Computed values

At the r2SCAN meta-GGA level, GaIr2CaGe in P4/nmm shows a mean atoms-in-molecules (AIM) charge on Ca of 1.45 e, a mean atoms-in-molecules (AIM) charge on Ir of -1.15 e, a mean atoms-in-molecules (AIM) charge on Ga of 0.52 e and a mean atoms-in-molecules (AIM) charge on Ge of 0.33 e. According to r2SCAN+rVV10, SnYCsI6 in P312 has a mean atoms-in-molecules (AIM) charge on Cs of 0.84 e, a mean atoms-in-molecules (AIM) charge on Y of 1.98 e, a mean atoms-in-molecules (AIM) charge on Sn of 1.01 e and a mean atoms-in-molecules (AIM) charge on I of -0.64 e.